Calculated properties

* cubic Ba3InTa4O12 (Im-3m): r²SCAN B0 199 GPa
* orthorhombic ScZr2N3 (Immm): r²SCAN B0 248 GPa
* tetragonal CuBe2CoO4 (I-4): r2SCAN+U B0 182 GPa
* Li2Se2 (P63/mmc): r2SCAN+D4 B0 34 GPa